Simulation summary

When thermal atomic layer deposition of iridium on Ir(211) from alternating pulses of Ir(hfac)(CO)$_2$ and NH$_3$ (doses: 10 Pa for 2 s then 100 Pa for 10 s, with 5 s purges, hfac: hexafluoroacetylacetonate) is calculated with a mean-field microkinetic model on RPBE//rev-vdW-DF2 (worse than guessing on published processes) (remark: this model missed its lab check; every site acts as a step edge in the model; the precursor already loosens a ligand as it lands; the model has no sink for the precursor's carbon, so any that stays limits growth; self-limited growth), the net number of Ir atoms deposited per unit area per cycle at 300 °C is 3.0 atoms/nm² and the net number of Ir atoms deposited per unit area per cycle at 400 °C is 2.6 atoms/nm².